Calculated properties

| Crystal | Space group | Functional | Formation enthalpy [eV/atom] | measured |
|---|---|---|---|---|
| rhenium tetraboride (ReB4) | P63/mmc | MS2 | -0.08 | - |
| EuKGeS4 | P21 | vdW-DF2 | -1.24 | - |
| B1 cesium hydride | - | PBE | -0.16 | formation enthalpy = -50 kJ/mol, or -0.259 eV/atom (cubic) |
| Ba2CoWO6 | Fm-3m | r2SCAN, corrected for spin-orbit coupling | -2.61 | - |
| Cu3PS4 | Pmn21 | revPBE+D3 | -0.26 | - |
| orthorhombic CaCl2 | Pnnm | revPBE+D3 | -2.59 | formation enthalpy = -796 kJ/mol (deformed rutile, 298 K) |
| Rb4Ge(P2S6)2 | C2/c | rev-vdW-DF2 | -0.71 | - |
| trinickel phosphide (Ni3P) | I-4 | revPBE+D3 | -0.56 | formation enthalpy = -220 kJ/mol |